hydroxylated (101) face of α-cristobalite SiO2 with 4.9 OH nm⁻² present as single silanols, band of the C-C stretch of CH bonded to two C and Hf (mixed with the bend of CH bonded to two C and Hf; C-C stretch of CH3 bonded to C; the higher in wavenumber of 2 such; one mode per cell) at the reacting site after the step O-H* + Hf(MeCp)2Me(OMe) → O-Hf(MeCp)Me(OMe)* + MeCpH, computational cell 1.6 nm² in area
functional: GGA-PBEsol
remark: such values missed their lab check in r2SCAN+rVV10; the product may have lower forms
harmonic wavenumber: 1494 cm-1